DFT results

Q: What does PBEsol give for PtNiGeSi (110) [Pmm2] (4.7 Å thin film)?
A: The work function is 4.9 eV.

Task: estimate the PBEsol result for Cd on the Al site (Cd_{Al}) (site 2 of 4) in indium aluminum nitride (InAl₂N₃) [P3m1] (1-in-12 replacement).
Answer: substitution energy 5.0 eV

Q: What does PET-OMAD-S (machine-learned potential) give for niobium tungsten oxide (NbWO₄) [Cmmm]?
A: The volume is 11 Å³ per atom.

Task: estimate the HSE06 result for the (10-10) surface of 4H-SiC [P63mc] (10.7 Å film, hydrogen-capped).
Answer: electron affinity 2.0 eV